CuHg2GaS4 (space group I-42m)
functional: r2SCAN+rVV10
formation enthalpy: -0.44 eV per atom

orthorhombic Ba$_4$FeIrO$_8$ (space group Cmmm, #65)
functional: DFT (r2SCAN)
mass density: 7.05 g/cm³
E$_{hull}$ (compound itself excluded from the hull): -24 meV atom⁻¹
E$_{coh}$ per atom: 5.36 eV per atom

Zn3TeS2 (space group Fdd2)
functional: r2SCAN+rVV10
bulk modulus: 69 GPa

orthorhombic Y$_3$Co$_2$Ge$_3$ (space group Cmcm, #63)
functional: DFT (PBEsol)
formation enthalpy: -0.79 eV per atom